Formula & Functional & Remark & log10(k_obs/s⁻¹) under pseudo-first-order conditions, 100 Pa co-reactant, 200 °C & log10(k_obs/s⁻¹) under pseudo-first-order conditions, 100 Pa co-reactant, 300 °C & log10(k_obs/s⁻¹) under pseudo-first-order conditions, 100 Pa co-reactant, 400 °C \\
\hline
the gas-phase reaction As(NMe2)3 + NH3 → As(NH2)(NMe2)2 + HNMe2 & transition-state theory on ωB97M-V//PBE0-D3(BJ) & not checked against measurements; the barrier from the reactants' complex may be much higher & -13.0 & -10.4 & -8.4 \\
the gas-phase reaction SnMe(NMe2)3 + H2O → SnMe(NMe2)2(OH) + HNMe2 & transition-state theory on PBE0-D3(BJ) & not checked against measurements; the barrier from the reactants' complex may be much higher & 2.3 & 2.3 & 2.3 \\
the gas-phase reaction CoCp(CO)2 + H2O → Co(OH)(CO)2 + CpH & transition-state theory on PBE0-D3(BJ) & not checked against measurements; the products need a change of spin; the barrier from the reactants' complex may be much higher & -14.6 & -11.6 & -9.5 \\
gas-phase reaction GeCl4 + HF → GeFCl3 + HCl & transition-state theory on CCSD(T)//PBE0-D3(BJ) & not checked against measurements; the barrier from the reactants' complex may be much higher & -10.9 & -8.4 & -6.7 \\